Computed values

C9H12CuN4O6 (space group P-1, #2) | r2SCAN+rVV10 | minimum oxygen–hydrogen bond distance d_min: 0.97 angstrom | minimum carbon–hydrogen bond distance d_min: 1.08 angstrom | minimum carbon–oxygen bond distance d_min: 1.23 angstrom | minimum carbon–nitrogen bond distance d_min: 1.32 angstrom | minimum copper–nitrogen bond distance d_min: 1.97 angstrom
RbKSe5 (space group Cm, #8) | r2SCAN+SOC | spin splitting of the valence band: 0.00 meV | magnitude of the conduction-band spin splitting: 13 meV
K3Sc2PaTe6 (space group C2/m, #12) | HSE | calculated bandgap energy: 0.00 eV
Ti5AgZn6 (space group Immm, #71) | r²SCAN | ρλ figure of merit along the worst transport axis: 52.9 ×10⁻¹⁶ Ω m²